Calculated properties

| compound | symmetry | case | functional | remark | result |
|---|---|---|---|---|---|
| Y2Pt3NiGe4 | C222 | Al substituting for Ge (site 2 of 3), 1 in 12 | WC | - | DOS near E_F (about ±0.4 eV) 0.539 states/eV per atom |
| SrMg2Ir4Si4 | I-42m | Ge_Si center, substituted fraction x = 1/12 | rMS-RPBEl | - | DOS near E_F (about ±0.4 eV) 0.382 states/eV per atom |
| LaSc3Zn4 | P4/mmm | Mg_Sc center (site 2 of 3), substituted fraction x = 1/12 | MS-B86bl | - | DOS near E_F (about ±0.4 eV) 0.818 states/eV per atom |
| TaRhCu2 | I-4m2 | Vac_Ta⁰ center, supercell of 36 atoms | vdW-DF3-opt2 | - | DOS near E_F (about ±0.4 eV) 0.456 states/eV per atom |
| delta′-NbN | P63/mmc | - | r²SCAN | - | DOS near E_F (about ±0.4 eV) 0.192 states/eV per atom |
| Hf4Co7Ge6 | Im-3m | La substituting for Hf, 1 in 8 | LDA | - | DOS near E_F (about ±0.4 eV) 0.525 states/eV per atom |
| Mg4La2NiAu | Amm2 | Vac_Mg⁰ center (next to 1 Au, 5 La, 4 Mg and 2 Ni), supercell of 32 atoms | r²SCAN | - | DOS near E_F (about ±0.4 eV) 0.630 states/eV per atom |
| Y3Fe2Ge7 | P2/m | Fe_i⁰ center, supercell of 24 atoms | LDA | - | DOS near E_F (about ±0.4 eV) 0.618 states/eV per atom; spin polarization P close to the Fermi level -2.92 %; net μ_spin per cell 3.002 μB; largest atomic spin magnetic moment 1.211 μB |
| In8Bi4Se3S | C222 | - | AM05 | - | DOS near E_F (about ±0.4 eV) 0.330 states/eV per atom |
| Ge7Sb | R3m | - | r²SCAN | doubtful: the k-mesh, or the interpolation on it, may be too coarse | DOS near E_F (about ±0.4 eV) 0.582 states/eV per atom |
| TiCr2 | Fd-3m | Mn substituting for Cr, 1 in 16 | HSE06 | - | DOS near E_F (about ±0.4 eV) 0.385 states/eV per atom |
| Zr2S3 | P-31c | - | r²SCAN | - | DOS near E_F (about ±0.4 eV) 0.422 states/eV per atom |
| ZrRuAu2 | P4/mmm | Au_Zr⁰ center, supercell of 32 atoms | GGA-PBEsol | doubtful | DOS near E_F (about ±0.4 eV) 0.412 states/eV per atom |
| TaW2 | P63/mmc | - | GGA-PBEsol | - | DOS near E_F (about ±0.4 eV) 0.841 states/eV per atom; G_H 83.13 GPa; E_Hill 226.1 GPa; stiffness matrix element C11 408.3 GPa; stiffness matrix element C12 200.6 GPa; stiffness matrix element C13 209.2 GPa |
| Hf4TiC2N3 | Immm | Cl substituting for C, 1 in 6 | AM05 | - | DOS near E_F (about ±0.4 eV) 0.332 states/eV per atom |
| BaNb4O6 | Cmmm | - | GGA-PBEsol | - | DOS near E_F (about ±0.4 eV) 0.271 states/eV per atom |
| PtB | Fmmm | - | GGA-PBEsol | - | DOS near E_F (about ±0.4 eV) 0.109 states/eV per atom |
| Ti3TaAl4 | C2/m | Ga substituting for Al (site 1 of 2), 1 in 16 | r2SCAN+SOC | - | DOS near E_F (about ±0.4 eV) 0.677 states/eV per atom |
| RuCo2Ni3Al6 | I4mm | Vac_Al⁰ center (site 2 of 3), supercell of 24 atoms | rMS-RPBEl | - | DOS near E_F (about ±0.4 eV) 0.377 states/eV per atom; spin polarization P close to the Fermi level 20.42 %; net μ_spin per cell 3.227 μB; largest atomic spin magnetic moment 0.871 μB |
| TiNi4P2 | P42/mnm | - | HSE12s | - | DOS near E_F (about ±0.4 eV) 0.525 states/eV per atom |
| Hf2TaS5Te | P3m1 | Hf_Ta⁰ center, supercell of 36 atoms | LDA | doubtful | DOS near E_F (about ±0.4 eV) 0.331 states/eV per atom |
| SrYO | C2/m | - | r²SCAN | - | DOS near E_F (about ±0.4 eV) 0.671 states/eV per atom |
| La2Ir4CuP3 | P-4m2 | - | HSE06 | - | DOS near E_F (about ±0.4 eV) 0.246 states/eV per atom |
| In3Ga3AsSb5 | Cm | neutral Ga vacancy (next to 2 As and 2 Sb), 36-atom cell | optB88-vdW | - | DOS near E_F (about ±0.4 eV) 0.300 states/eV per atom |